Calculated properties

Formula, Symmetry, Case, Functional, Remark, Result
Ca₂NiZn₇, P4̄m2, -, PBEsol, doubtful, D(E) averaged from about 0.4 eV below to about 0.4 eV above E_F 0.453 states/eV per atom
Sr2CaPd4Sb3, P-4m2, -, HSE06, -, D(E) averaged from about 0.4 eV below to about 0.4 eV above E_F 0.350 states/eV per atom
Cu3AsS4, P-43m, -, SCAN+rVV10, -, D(E) averaged from about 0.4 eV below to about 0.4 eV above E_F 0.363 states/eV per atom
Nb₂Pt₂S₇Br, Cm, well-separated dopants, MS-PBEl, "doubtful: the average over energy may be far from the value at the Fermi level itself, and can even change the other way", D(E) averaged from about 0.4 eV below to about 0.4 eV above E_F 0.361 states/eV per atom
D019 Ti₃In, -, -, PBEsol, "doubtful: the average over energy may be far from the value at the Fermi level itself, and can even change the other way", D(E) averaged from about 0.4 eV below to about 0.4 eV above E_F 1.244 states/eV per atom
Ca₂Pt₃PdGe₄, P4̄m2, "neutral vacant Ca site, 30-atom simulation cell", AM05, -, D(E) averaged from about 0.4 eV below to about 0.4 eV above E_F 0.492 states/eV per atom
CrB-type scandium monosilicide, -, "Bi substituting for Sc, with 25% bismuth", r2SCAN, -, D(E) averaged from about 0.4 eV below to about 0.4 eV above E_F 0.472 states/eV per atom
Ti₆PtGe₂, P6̄2m, "neutral vacant Ge site, 27-atom simulation cell", r2SCAN, -, D(E) averaged from about 0.4 eV below to about 0.4 eV above E_F 1.040 states/eV per atom
AgCu₂GaS₄, I4̄2m, -, HSE06, -, D(E) averaged from about 0.4 eV below to about 0.4 eV above E_F 0.509 states/eV per atom
AlB2-type HfB2, P6/mmm, "Cr substituting for Hf, 12.5% Cr", PBEsol, -, D(E) averaged from about 0.4 eV below to about 0.4 eV above E_F 0.215 states/eV per atom
CaMg₈Pd₄, C2/m, "Ti substituting for Ca, 1 out of 4", PBEsol, -, D(E) averaged from about 0.4 eV below to about 0.4 eV above E_F 0.448 states/eV per atom; spin polarization near E_F 5.68 %; net spin magnetisation per cell 2.374 μ_B; largest local magnetic moment (spin contribution) 1.635 μ_B
RuIr₇, Fm3̄m, -, OFR2, -, D(E) averaged from about 0.4 eV below to about 0.4 eV above E_F 0.953 states/eV per atom
MgTi₂Pt₂, P4/mbm, "neutral C in an interstitial position, 30-atom simulation cell", PBEsol, -, D(E) averaged from about 0.4 eV below to about 0.4 eV above E_F 0.706 states/eV per atom
ZrIr2Cu, P4/mmm, "Au substituting for Ir, 25% Au", mBEEF, -, D(E) averaged from about 0.4 eV below to about 0.4 eV above E_F 0.274 states/eV per atom
ScFe₄Ga, F4̄3m, "W substituting for Sc, 1 out of 4", PBEsol, -, D(E) averaged from about 0.4 eV below to about 0.4 eV above E_F 0.829 states/eV per atom; spin polarization near E_F -4.95 %; net spin magnetisation per cell 23.19 μ_B; largest local magnetic moment (spin contribution) 1.734 μ_B
La₄CSe₃, P2/c, -, PBEsol, -, D(E) averaged from about 0.4 eV below to about 0.4 eV above E_F 0.395 states/eV per atom
RuIn2BiO8, Cmmm, "neutral O vacancy (next to 1 Bi, 1 In and 1 Ru), 24-atom cell", HSE06, -, D(E) averaged from about 0.4 eV below to about 0.4 eV above E_F 0.080 states/eV per atom; spin polarization near E_F 76.64 %
TiNb₂Si₆, C222, -, PBEsol, -, D(E) averaged from about 0.4 eV below to about 0.4 eV above E_F 0.288 states/eV per atom; Voigt–Reuss–Hill shear modulus 142.5 GPa; Hill Young's modulus E_H 336.9 GPa; highest Gamma-point phonon wavenumber of the calculated cell 407.2 cm^-1; ν_H 0.182; longitudinal wave speed c_L in a polycrystal 8.376 km/s
V₉S₈, P1, "neutral vacant vanadium site (site 9 of 9), 34-atom simulation cell", PBEsol, "doubtful: the average over energy may be far from the value at the Fermi level itself, and can even change the other way", D(E) averaged from about 0.4 eV below to about 0.4 eV above E_F 0.651 states/eV per atom
CaCu₂P₂, I4/mmm, -, r2SCAN, -, D(E) averaged from about 0.4 eV below to about 0.4 eV above E_F 0.261 states/eV per atom
V₂Ir₃Al, P4/mmm, "Ga substituting for Al, 1 out of 4", rVV10, -, D(E) averaged from about 0.4 eV below to about 0.4 eV above E_F 0.786 states/eV per atom
ordered Ir₃In₀.₅Al₀.₅, P4/mmm, "neutral vacant In site, 32-atom simulation cell", HSE06, -, D(E) averaged from about 0.4 eV below to about 0.4 eV above E_F 0.715 states/eV per atom
CuAuSn, I4/mmm, "Li substituting for Cu, 1 in 10", PBEsol, -, D(E) averaged from about 0.4 eV below to about 0.4 eV above E_F 0.299 states/eV per atom
TiPdP, Pnma, -, r2SCAN, -, D(E) averaged from about 0.4 eV below to about 0.4 eV above E_F 0.687 states/eV per atom
YNiIn2, Cmcm, -, TM, -, D(E) averaged from about 0.4 eV below to about 0.4 eV above E_F 0.465 states/eV per atom
Sr2PdGa10, I4/mmm, -, HSE12, -, D(E) averaged from about 0.4 eV below to about 0.4 eV above E_F 0.204 states/eV per atom
In₃Al₃N₂As₄, P3m1, "Ge substituting for As (site 3 of 4), 1 out of 12", PBEsol, -, D(E) averaged from about 0.4 eV below to about 0.4 eV above E_F 0.130 states/eV per atom
HfZr₂O, Pnna, -, LDA, -, D(E) averaged from about 0.4 eV below to about 0.4 eV above E_F 0.594 states/eV per atom
Y4O, Pm-3m, "Cl substituting for O, 1 in 8", optPBE-vdW, -, D(E) averaged from about 0.4 eV below to about 0.4 eV above E_F 1.204 states/eV per atom
SnZrNb₂S₈, P3m1, "Al substituting for Sn, 1 out of 4", rev-vdW-DF2, -, D(E) averaged from about 0.4 eV below to about 0.4 eV above E_F 0.435 states/eV per atom
Ba3MgO, Pm-3m, -, HSE06, -, D(E) averaged from about 0.4 eV below to about 0.4 eV above E_F 0.760 states/eV per atom
Ti₂WRu₆Al₃, P3̄m1, "Hf substituting for Ti, 1 out of 6", TPSS, -, D(E) averaged from about 0.4 eV below to about 0.4 eV above E_F 0.512 states/eV per atom